Calculated properties

Calculations on the (100) surface of LaCu2GaSn in P4/nmm (10.9 Å film) with hybrid DFT (HSE06) yield a calculated electronic band gap of 0.00 eV.

With mTASK, we obtain for Rh2Al5 in P63/mmc a near-Fermi-level density of states (DOS, window half-width ≈ 0.4 eV) of 0.124 states/eV per atom.

Calculations on Cd3Hg2SeTe4(11-20) surface in R3m, rhombohedral (slab thickness = 6.8 Å) with BEEF-vdW yield a calculated electronic band gap of 1.11 eV.

With DFT-PBEsol, we obtain for Sb3AsN4O4 in P1 a longitudinal sound speed in the polycrystalline material of 3.075 km s⁻¹, a transverse acoustic velocity vT in polycrystalline form of 1.686 km s⁻¹ and a Debye temperature (elastic) of 210.8 K.

Calculations on aluminum on the tin site in Au2Cu2Sn in P4/mbm, tetragonal (substituted fraction x = 1/6) with DFT (r2SCAN) yield a near-Fermi-level density of states (DOS, window half-width ≈ 0.4 eV) of 0.267 states/eV per atom.

Calculations on Ge substituting for In in Mg3In in P63/mmc (1 in 12) with MACE-MPA-0 (machine-learned potential) yield an energy of substitution of 0.07 eV.

With r²SCAN+D3(BJ), we obtain for ordered GaP0.2As0.8(100) surface in I-4m2, tetragonal (slab thickness = 6.0 Å) a surface formation energy of 0.94 J/m².

Calculations on the (110) surface of RbKAuAs in Ama2 (7.3 Å film) with vdW-DF3-opt1 (remark: doubtful: it includes the strain energy of another functional's geometry) yield a surface formation energy of 0.53 J/m².

Calculations on aluminum on the silicon site in Fe5Si in P-3m1, trigonal (substituted fraction x = 1/6) with GAM (remark: doubtful: it includes the strain energy of another functional's geometry) yield an energy of substitution of 1.47 eV.

With HISS+SOC, we obtain for In2SnTeO8 in Cmmm, orthorhombic a calculated electronic band gap of 3.55 eV.

Calculations on Mg6Cd15SbTe20 in Cm, monoclinic with DFT (r2SCAN) yield a lattice parameter a of 7.987 angstrom, a cell parameter along the b axis of 13.84 angstrom and a c-axis length of 26.57 angstrom.

With hybrid DFT (HSE06), we obtain for a (100)-cut slab of SrMgPd (thickness ≈ 8 Å, Au substituted for the outermost Pd) a calculated electronic band gap of 0.00 eV.

With hybrid DFT (HSE06), we obtain for molybdenum on the titanium site in TiS2 in I4_1/amd, tetragonal (substituted fraction x = 1/8) a calculated HOMO-LUMO energy gap ΔEHL of 0.000 eV.

Calculations on Ba2F5 in Ibam with r²SCAN+SOC yield a near-Fermi-level density of states (DOS, window half-width ≈ 0.4 eV) of 0.990 states/eV per atom.

Calculations on Y5CN4 in R-3m, rhombohedral with PET-OMat-S (machine-learned potential) yield a bulk modulus K of 145 GPa.

Calculations on an atomically thin sheet of ordered W0.4Mo0.6S2 in Cm, monoclinic (2-layer stack) with r²SCAN+D3(BJ) (remark: doubtful) yield an ionization energy of 5.60 eV.

With DFT (r2SCAN), we obtain for Cs2BaHg2S4 in C2/m, monoclinic a bulk modulus K of 22 GPa.

With TPSS, we obtain for a neutral gallium vacancy (4-fold site) in KGa3 in F222, orthorhombic (K-rich limit, 24-atom supercell) (remark: doubtful: it includes the strain energy of another functional's geometry) an E_f of 0.89 eV.

Calculations on MoCoNi2Si5(100) surface in Imm2, orthorhombic (slab thickness = 7.6 Å) with DFT-PBEsol yield a near-Fermi-level density of states (DOS, window half-width ≈ 0.2 eV) of 0.498 states/eV per atom.

Calculations on a neutral Al-on-Au antisite (13-fold site) in SrMg2Au4Al in R-3m (32-atom cell, from the pure elements) with DFT-PBEsol yield an E_f of 0.90 eV.

With DFT (r2SCAN), we obtain for CaP4 in P2_1/c, monoclinic a ΔHf of -0.60 eV atom⁻¹.

Calculations on the (11-20) surface of GaAlAsSb in R3m (4.2 Å film) with hybrid DFT (HSE06) (remark: doubtful: it includes the strain energy of another functional's geometry) yield a surface formation energy of 0.48 J/m².

With DFT (LDA), we obtain for a neutral K-on-Pb antisite in K2PbHfSe4 in P2/m (32-atom cell, from the pure elements) (remark: doubtful: it includes the strain energy of another functional's geometry) an E_f of -0.50 eV.

With DFT-PBEsol, we obtain for chalcopyrite AgAlS2 a ΔHf of -0.76 eV atom⁻¹.